First-principles data

Q: What does PBE0-1/3 give for HgMg2SeTe4Zn2 [No. 8]?
A: The calculated E_gap is 2.2 eV.

Q: What does GGA-PBEsol give for Al2B6Cr6Ga [No. 12]?
A: The ⟨d⟩ from the Cr site to its 6 NNs is 2.155 angstrom.

Q: What does r²SCAN give for Sr4SiGe3 [Cm]?
A: The ΔH_f is -0.7 eV per atom.

Q: What does rSCAN give for AlCrHfRu [No. 216] (+2.4% biaxial strain in the (111) plane, other dimensions held)?
A: The maximum local spin moment is 3.330 μB.

Q: What does HSE give for MgRuO4 [I41/a] (remark: doubtful)?
A: The calculated E_gap is 0.9 eV.

Task: estimate the HSE result for GeNb5 [No. 189].
Answer: density of states N(E) averaged over approximately E_F ± 0.2 eV 0.630 states/eV per atom

Task: estimate the rVV10 result for C16H12N8Se2 [P-1] (at 1.5 GPa) (remark: doubtful).
Answer: average electron effective mass 5.28 m_0

Q: What does GGA-PBEsol give for Na5AgAs2S8 [Pm] (+0.75% uniaxial strain along [010])?
A: The average volume per atom is 25 Å3/atom.